PtN2O2 (R-3m) / BEEF-vdW / bulk modulus: 36 GPa
MgLi2SnSe3Te (Cm) / PET-OMat-S (machine-learned potential) / bulk modulus: 30 GPa
Ti₂Ta₂C₃ (C2/m) / HSE06 / bulk modulus: 244 GPa
BaSrZn₂Si₂ (P-3m1) / PET-OMat-S (machine-learned potential) / bulk modulus: 45 GPa